{"compound": "AlN:Sc (25 cat%), layered hexagonal structure with the layers fixed flat", "system": "clamped to the wurtzite phase's (0001) plane at 0% biaxial strain, one quasi-random Al36Sc12N48 cell", "method": "r2SCAN", "remark": "not checked against measurements", "energy relative to the wurtzite film [meV per formula unit]": 291.5}
{"compound": "GaN:Gd (16.7 cat%), layered hexagonal structure with the layers fixed flat", "system": "clamped to the wurtzite phase's (0001) plane at -1% biaxial strain, one quasi-random Ga40Gd8N48 cell", "method": "LDA", "remark": "not checked against measurements", "energy relative to the wurtzite film [meV per formula unit]": 499.4}
{"compound": "Al0.67Sc0.33N:La (16.7 cat%), layered hexagonal structure with the layers fixed flat", "system": "clamped to the wurtzite phase's (0001) plane at +2% biaxial strain, one quasi-random Al24Sc16La8N48 cell", "method": "r2SCAN+rVV10", "remark": "not checked against measurements", "energy relative to the wurtzite film [meV per formula unit]": 176.7}
{"compound": "AlN:In (33.3 cat%), layered hexagonal structure with the layers fixed flat", "system": "clamped to the wurtzite phase's (0001) plane at -1% biaxial strain, one quasi-random Al32In16N48 cell", "method": "LDA", "remark": "not checked against measurements", "energy relative to the wurtzite film [meV per formula unit]": 584.1}
{"compound": "Al0.75Sc0.25N:Y (8.33 cat%), layered hexagonal structure with the layers fixed flat", "system": "clamped to the wurtzite phase's (0001) plane at +1% biaxial strain, one quasi-random Al32Sc12Y4N48 cell", "method": "PBEsol", "remark": "not checked against measurements", "energy relative to the wurtzite film [meV per formula unit]": 171.7}
{"compound": "layered hexagonal (held flat) AlN with Sc on 33.3% of the cation sites", "system": "clamped to the wurtzite phase's (0001) plane at 0% biaxial strain, one quasi-random Al32Sc16N48 cell", "method": "r2SCAN", "remark": "not checked against measurements", "energy relative to the wurtzite film [meV per formula unit]": 240.9}
{"compound": "Al0.67Sc0.33N:Y (8.33 cat%), layered hexagonal structure with the layers fixed flat", "system": "clamped to the wurtzite phase's (0001) plane at +2% biaxial strain, one quasi-random Al28Sc16Y4N48 cell", "method": "LDA", "remark": "not checked against measurements", "energy relative to the wurtzite film [meV per formula unit]": 75.4}
{"compound": "GaN:Y (8.33 cat%), layered hexagonal structure with the layers fixed flat", "system": "clamped to the wurtzite phase's (0001) plane at -3% biaxial strain, one quasi-random Ga44Y4N48 cell", "method": "LDA", "remark": "not checked against measurements", "energy relative to the wurtzite film [meV per formula unit]": 617.3}
{"compound": "h-BN-like layered hexagonal GaN (layers held flat)", "system": "clamped to the wurtzite phase's (0001) plane at +1% biaxial strain", "method": "r2SCAN+rVV10", "remark": "not checked against measurements", "energy relative to the wurtzite film [meV per formula unit]": 534.7}
{"compound": "layered hexagonal (held flat) Al0.75Sc0.25N with Y on 16.7% of the cation sites", "system": "clamped to the wurtzite phase's (0001) plane at -2% biaxial strain, one quasi-random Al28Sc12Y8N48 cell", "method": "LDA", "remark": "not checked against measurements", "energy relative to the wurtzite film [meV per formula unit]": 298.8}
{"compound": "GaN:Sc (33.3 cat%), layered hexagonal structure with the layers fixed flat", "system": "clamped to the wurtzite phase's (0001) plane at 0% biaxial strain, one quasi-random Ga32Sc16N48 cell", "method": "HSE06 on r2SCAN+rVV10 geometries", "remark": "not checked against measurements", "energy relative to the wurtzite film [meV per formula unit]": 329.2}
{"compound": "Al0.67Sc0.33N:B (8.33 cat%), layered hexagonal structure with the layers fixed flat", "system": "clamped to the wurtzite phase's (0001) plane at -3% biaxial strain, one quasi-random Al28Sc16B4N48 cell", "method": "HSE06 on r2SCAN+rVV10 geometries", "remark": "not checked against measurements", "energy relative to the wurtzite film [meV per formula unit]": 309.2}
{"compound": "layered hexagonal (held flat) GaN with Lu on 16.7% of the cation sites", "system": "clamped to the wurtzite phase's (0001) plane at +2% biaxial strain, one quasi-random Ga40Lu8N48 cell", "method": "r2SCAN", "remark": "not checked against measurements", "energy relative to the wurtzite film [meV per formula unit]": 362.1}
{"compound": "Al0.75Sc0.25N:La (8.33 cat%), layered hexagonal structure with the layers fixed flat", "system": "clamped to the wurtzite phase's (0001) plane at 0% biaxial strain, one quasi-random Al32Sc12La4N48 cell", "method": "HSE06 on r2SCAN+rVV10 geometries", "remark": "not checked against measurements", "energy relative to the wurtzite film [meV per formula unit]": 336.9}
{"compound": "Al0.75Sc0.25N:B (8.33 cat%), layered hexagonal structure with the layers fixed flat", "system": "clamped to the wurtzite phase's (0001) plane at 0% biaxial strain, one quasi-random Al32Sc12B4N48 cell", "method": "LDA", "remark": "not checked against measurements", "energy relative to the wurtzite film [meV per formula unit]": 169.6}
{"compound": "AlN:B (4.17 cat%), layered hexagonal structure with the layers fixed flat", "system": "clamped to the wurtzite phase's (0001) plane at -2% biaxial strain, one quasi-random Al46B2N48 cell", "method": "r2SCAN+rVV10", "remark": "not checked against measurements", "energy relative to the wurtzite film [meV per formula unit]": 576.2}
{"compound": "GaN:B (8.33 cat%), layered hexagonal structure with the layers fixed flat", "system": "clamped to the wurtzite phase's (0001) plane at -3% biaxial strain, one quasi-random Ga44B4N48 cell", "method": "PBEsol", "remark": "not checked against measurements", "energy relative to the wurtzite film [meV per formula unit]": 538.8}
{"compound": "AlN in the flat-layer P6_3/mmc-type hexagonal structure (planarity imposed), with Zn on 8.33% and Si on 8.33% of cation sites", "system": "clamped to the wurtzite phase's (0001) plane at +2% biaxial strain, one quasi-random Al40Zn4Si4N48 cell", "method": "r2SCAN", "remark": "not checked against measurements", "energy relative to the wurtzite film [meV per formula unit]": 321.8}
{"compound": "Al0.75Sc0.25N:Ga (8.33 cat%), layered hexagonal structure with the layers fixed flat", "system": "clamped to the wurtzite phase's (0001) plane at 0% biaxial strain, one quasi-random Al32Sc12Ga4N48 cell", "method": "LDA", "remark": "not checked against measurements", "energy relative to the wurtzite film [meV per formula unit]": 267.0}
{"compound": "GaN:Sc (25 cat%), layered hexagonal structure with the layers fixed flat", "system": "clamped to the wurtzite phase's (0001) plane at -2% biaxial strain, one quasi-random Ga36Sc12N48 cell", "method": "PBEsol", "remark": "not checked against measurements", "energy relative to the wurtzite film [meV per formula unit]": 482.2}
{"compound": "ZnO:Mg (16.7 cat%), layered hexagonal structure with the layers fixed flat", "system": "clamped to the wurtzite phase's (0001) plane at -3% biaxial strain, one quasi-random Zn40Mg8O48 cell", "method": "PBEsol", "remark": "not checked against measurements", "energy relative to the wurtzite film [meV per formula unit]": 345.1}
{"compound": "AlN:Sc (8.33 cat%), layered hexagonal structure with the layers fixed flat", "system": "clamped to the wurtzite phase's (0001) plane at -1% biaxial strain, one quasi-random Al44Sc4N48 cell", "method": "r2SCAN+rVV10", "remark": "not checked against measurements", "energy relative to the wurtzite film [meV per formula unit]": 460.4}
{"compound": "layered hexagonal (held flat) GaN with B on 16.7% of the cation sites", "system": "clamped to the wurtzite phase's (0001) plane at -1% biaxial strain, one quasi-random Ga40B8N48 cell", "method": "PBEsol", "remark": "not checked against measurements", "energy relative to the wurtzite film [meV per formula unit]": 430.7}
{"compound": "layered hexagonal (held flat) AlN with Sc on 41.7% of the cation sites", "system": "clamped to the wurtzite phase's (0001) plane at -1% biaxial strain, one quasi-random Al28Sc20N48 cell", "method": "LDA", "remark": "not checked against measurements", "energy relative to the wurtzite film [meV per formula unit]": 160.0}